Computed values

HSE06 gives As_Si–Va_Si in low quartz (SiO₂) (charge 0, spin 1/2, about C1 symmetry, nucleus: O with 1 O at 1.33 Å and 1 Si at 1.69 Å, part of the defect, 1.33 Å from the atom with the most spin) a p-orbital spin population in the atom's PAW sphere of 0.207 electrons. HSE06 predicts that Sb on N's site in β-Si3N4 (P63/m) (charge -1, spin 1/2, on the N site with 3 Si at a mean 1.74 Å, about Cs symmetry, nucleus: N with 3 Si at 1.71 to 1.73 Å, 4.51 Å from the atom with the most spin, mean of 2 alike) (remark: this charge is never the stable one) has a p-orbital spin population in the atom's PAW sphere of 0.003 electrons. HSE06 predicts that Niᵢ in monoclinic HfO₂ (P2₁/c) (charge +1, spin 1/2, about Ci symmetry, nucleus: O with 1 Ni at 1.99 Å and 3 Hf at 2.11 to 2.16 Å, 1.99 Å from the atom with the most spin, mean of 2 alike) has a p-orbital spin population in the atom's PAW sphere of 0.028 electrons.